Computed values

[MS2] hexagonal close-packed Na (remark: doubtful: it includes the strain energy of another functional's geometry): ΔE vs. BCC = -0.59 meV atom⁻¹
[PW91] Rb (I4/mmm) (remark: doubtful: it includes the strain energy of another functional's geometry): ΔE vs. BCC = 0.07 meV atom⁻¹